2H-ZnS, Br incorporated on the S sublattice (Br(S)), 25% Br doping, -0.5% biaxial strain in the (0001) plane / r²SCAN (remark: doubtful) / net spin moment of the cell: 0.246 μB / largest spin moment on one atom: 0.051 μB
TaNbGeSe [P1] / PBE / mean distance from Ta to its 6 nearest neighbours: 2.640 Å